{"formula": "3C-SiC", "sg": "F-43m", "case": "B on Si's site, 3C polytype, charge 0, spin 1/2, about C3v symmetry, nucleus: C with 1 B at 1.65 Å and 3 Si at 1.91 Å, 3.12 Å from the atom with the most spin, mean of 3 alike", "xc": "HSE06", "smallest-magnitude principal value of the ¹³C hyperfine tensor [MHz]": 4.57, "principal ¹³C hyperfine coupling constant of intermediate magnitude [MHz]": 4.83, "largest-magnitude principal component of the carbon-13 HFC tensor [MHz]": 16.0, "core-polarization correction to the ¹³C Fermi-contact hyperfine coupling [MHz]": -3.86}